First-principles data

One impact of a neutral 5 eV Ar atom on (0001) face of graphite (angle to normal: 60°, impact parameters: 1.62 Å and 0.99 Å (two top-layer C atoms), slab temperature: 0 K, depth origin: topmost host atom, positive downward) was studied in r2SCAN molecular dynamics (remark: the total energy wasn't well conserved; one trajectory, not a mean), where its instantaneous projectile kinetic energy (t = 88.4 fs) equals 3.59 eV, its instantaneous projectile kinetic energy (t = 104 fs) equals 3.69 eV, its instantaneous projectile kinetic energy (t = 119.6 fs) equals 3.77 eV, its instantaneous projectile kinetic energy (t = 150.7 fs) equals 3.82 eV and its instantaneous projectile kinetic energy (t = 166.3 fs) equals 3.82 eV.
Within r2SCAN molecular dynamics, one impact of a neutral 35 eV Ar atom on HfO2(-111) (monoclinic, fluorinated, 18.3 F/nm²) (incident along the normal, aimed at a point 0.1 Å from the middle of the widest gap between the top atoms, on a line that passes 1.73 Å from F 1.0 Å above the top and 1.85 Å from F 0.3 Å above the top, slab at 0 K, depths below the host's highest atom, negative above it) (remark: one trajectory, not a mean) is found to have an instantaneous projectile kinetic energy (t = 32.2 fs) of 11.47 eV, an instantaneous projectile kinetic energy (t = 40.4 fs) of 12.55 eV, an instantaneous projectile kinetic energy (t = 49.1 fs) of 10.87 eV, an instantaneous projectile kinetic energy (t = 58 fs) of 11.00 eV, an instantaneous projectile kinetic energy (t = 67 fs) of 10.98 eV and an instantaneous projectile kinetic energy (t = 75.9 fs) of 10.94 eV.
Within r2SCAN molecular dynamics, one impact of a neutral 50 eV Ar atom on initially bare Cu(111), after adding 9.1 Cl per nm² (incident along the normal, aimed at a point 0.1 Å from the middle of the widest gap between the top atoms, on a line that passes 0.09 Å from Cu 0.5 Å below the top and 1.39 Å from Cu 2.5 Å below the top, slab at 0 K, depths below the host's highest atom, negative above it) (remark: the pseudopotentials make the closest collision's repulsion too high; one trajectory, not a mean) is found to have an instantaneous projectile kinetic energy (t = 31.4 fs) of 4.19 eV, an instantaneous projectile kinetic energy (t = 45.6 fs) of 4.73 eV, an instantaneous projectile kinetic energy (t = 59.4 fs) of 4.90 eV, an instantaneous projectile kinetic energy (t = 72.6 fs) of 5.11 eV, an instantaneous projectile kinetic energy (t = 85.7 fs) of 5.22 eV and an instantaneous projectile kinetic energy (t = 98.6 fs) of 5.23 eV.
One impact of a neutral 8 eV He atom on bare W(100) slab (incident at 90° to the surface plane, undeflected path 1.18 Å from one W and 1.79 Å from a second, both in the topmost layer, target temperature 0 K, depth increasing inward from the highest host atom) was studied in r2SCAN molecular dynamics (remark: one trajectory, not a mean), where its instantaneous projectile kinetic energy (t = 25.3 fs) equals 4.14 eV, its instantaneous projectile kinetic energy (t = 33.9 fs) equals 4.18 eV, its instantaneous projectile kinetic energy (t = 38.1 fs) equals 6.46 eV, its instantaneous projectile kinetic energy (t = 41.7 fs) equals 7.16 eV and its instantaneous projectile kinetic energy (t = 48.7 fs) equals 7.35 eV.
One impact of a neutral 14.3 eV Xe atom on bare Pt(111) slab (angle to normal: 45°, impact parameters: 0.89 Å and 1.11 Å (two top-layer Pt atoms), slab temperature: 0 K, depth origin: topmost host atom, positive downward) was studied in r2SCAN molecular dynamics (remark: one trajectory, not a mean), where its instantaneous projectile kinetic energy (t = 87.8 fs) equals 4.95 eV, its instantaneous projectile kinetic energy (t = 95.7 fs) equals 4.66 eV, its instantaneous projectile kinetic energy (t = 140.4 fs) equals 6.41 eV, its instantaneous projectile kinetic energy (t = 182.4 fs) equals 6.55 eV, its instantaneous projectile kinetic energy (t = 203.4 fs) equals 6.52 eV and its instantaneous projectile kinetic energy (t = 245.5 fs) equals 6.46 eV.
Within r2SCAN molecular dynamics, one impact of a neutral 15 eV Ar atom on clean Si(100)-p(2×2) with buckled dimers (incident along the normal, aimed at a point 0.1 Å from the middle of the widest gap between the top atoms, on a line that passes 2.00 Å from Si 1.4 Å below the top and 0.10 Å from Si 2.7 Å below the top, slab at 0 K, depths below the host's highest atom, negative above it) (remark: one trajectory, not a mean) is found to have an instantaneous projectile kinetic energy (t = 87.7 fs) of 0.03 eV, an instantaneous projectile kinetic energy (t = 212.7 fs) of 0.04 eV, an instantaneous projectile kinetic energy (t = 338.7 fs) of 0.24 eV, an instantaneous projectile kinetic energy (t = 464.7 fs) of 0.39 eV and an instantaneous projectile kinetic energy (t = 587.7 fs) of 0.49 eV.